Calculated properties

| crystal | symmetry | case | method | result |
|---|---|---|---|---|
| Mg4SSe2Te | Cm | neutral antisite S on the Te sublattice (S_Te), 32-atom cell | r2SCAN | computed largest spacing between adjacent energy levels near the Fermi level 2.811 eV; computed energy gap between occupied and unoccupied states 2.811 eV |
| GeSiO4 | C2 | - | r2SCAN | CBM effective mass 0.61 m₀ |
| Ga5As4Sb | R3m | (11-20) facet, 8.1 Å film | PBEsol | ionization energy 4.85 eV |
| Zn2PBr | R3m | neutral Br-site vacancy (V_Br), 28-atom cell, from the pure elements | PBE+D3 | E_f 3.53 eV |